| Formula | Space group | Method | Density of states N(E) averaged over approximately EF ± 0.4 eV [states/eV per atom] | Degree of spin polarisation around EF [%] | Maximum local spin moment [Bohr magnetons] |
|---|---|---|---|---|---|
| NdPt2Si2 | I4/mmm | LDA | 2.241 | 70.19 | 3.183 |